According to r²SCAN+rVV10, TiO₂:W,N (rutile, 1 W_Ti + 2 N_O in 16 f.u.) (lowest-energy ordering among those sampled, stress-free cell, SG Fmm2) (remark: not checked against measurements) has a mean titanium–ligand distance of 1.957 Å, a shortest bond distance involving titanium of 1.883 Å, an effective number of neighbours coordinating titanium of 5.9, a largest titanium shift from the ideal position of 0.09 Å, a mean tungsten–ligand distance of 1.912 Å and a shortest bond distance involving tungsten of 1.804 Å.

According to RPBE on r²SCAN geometries, an additional silicon atom in the amorphous Ta₃₉Al₁₄N₄₇ matrix (initial guess: largest voids, structure relaxed, mean across sites) (remark: the same calculation in r2SCAN missed its lab check; a learned potential made the glass; some hops end in hardly any well; single hops understate the barrier to diffusion) has a minimum migration energy for one hop of 1.09 eV and a solution energy at the saddle point of the lowest-barrier hop, relative to bulk Si of 2.70 eV.

At the rev-vdW-DF2 level, AlH(CH₃)_ad on the CoAl(110) facet terminated by both Al and Co and already bearing PF₃ at a surface density of 3.3 nm⁻² (surface cell area 0.91 nm²) (remark: this method missed its lab check on clean surfaces; a bond is so stretched that an adsorbate may be little more than its pieces) shows a ΔE_form with Al(s) and CH₄(g) as reference states of -1.65 eV and a weakening of adsorption relative to the clean surface (positive if weaker) of -0.10 eV.

At the DFT-r2SCAN level, an I interstitial defect (Iᵢ) in titanium disilicide [#63] (energetically most favorable site, I dislodges Si and takes its place, 6 Ti and 9 Si around I, host Si moved off regular sites) shows a d_min(I-Ti) of 2.72 Å, a d_min(I-Si) of 2.83 Å and an off-centre distance of iodine from the closest ideal silicon site (vacated) of 0.12 Å.